HfZrGeSiO8 (space group P-1, triclinic) was studied in DFT-r2SCAN, where its density equals 6.509 g/cm³, its mean distance to the nearest neighbour equals 1.868 Å, its lattice constant a equals 4.605 Å, its lattice constant b equals 5.486 Å, its lattice constant c equals 5.490 Å and its mean distance from the Zr site to its 6 nearest neighbours equals 2.078 Å. Within DFT-PBEsol, YGaN2 (space group R-3m, rhombohedral) is found to have a density of 6.562 g/cm³, a mean distance to the nearest neighbour of 2.249 Å, a lattice constant a of 3.277 Å, a lattice constant c of 15.24 Å and a mean distance from the Y site to its 6 nearest neighbours of 2.344 Å. Within DFT-PBEsol, CrFe3Si4 (space group R3, rhombohedral) is found to have a density of 6.280 g/cm³, a mean distance to the nearest neighbour of 2.262 Å, a lattice constant a of 6.272 Å, a lattice constant c of 7.728 Å and a mean distance from the Fe site to its 13 nearest neighbours of 2.542 Å. Na2TiCrO6 (space group P4/mmm, tetragonal) was studied in DFT-r2SCAN, where its density equals 3.770 g/cm³, its mean distance to the nearest neighbour equals 1.998 Å, its lattice constant a equals 3.767 Å, its lattice constant c equals 7.506 Å and its mean distance from the Cr site to its 6 nearest neighbours equals 1.840 Å. Ca2MgZnN2I2 (space group Cmm2, orthorhombic) was studied in DFT-PBEsol, where its density equals 3.873 g/cm³, its mean distance to the nearest neighbour equals 2.272 Å, its lattice constant a equals 7.334 Å, its lattice constant b equals 8.019 Å, its lattice constant c equals 6.585 Å and its mean distance from the Zn site to its 2 nearest neighbours equals 1.900 Å. Within DFT-PBE, Sn2PbSi5 (space group Pm, monoclinic) is found to have a density of 4.623 g/cm³, a mean distance to the nearest neighbour of 2.466 Å, a lattice constant a of 5.973 Å, a lattice constant b of 4.200 Å, a lattice constant c of 8.377 Å and a β of the conventional cell of 90.30 °. Within DFT-PBEsol, Sc2AlBi3 (space group P-6m2, hexagonal) is found to have a density of 7.753 g/cm³, a mean distance to the nearest neighbour of 2.963 Å, a lattice constant a of 4.274 Å, a lattice constant c of 10.07 Å and a mean distance from the Bi site to its 6 nearest neighbours of 2.985 Å. Within DFT (LDA), RbScO2 (space group R-3m, rhombohedral) is found to have a density of 4.839 g/cm³, a mean distance to the nearest neighbour of 2.295 Å, a lattice constant a of 3.202 Å, a lattice constant c of 18.83 Å and a mean distance from the Rb site to its 6 nearest neighbours of 2.778 Å. Measurements on it find a = 3.25, c = 19.2 Å (α, α-NaFeO2 type, powder).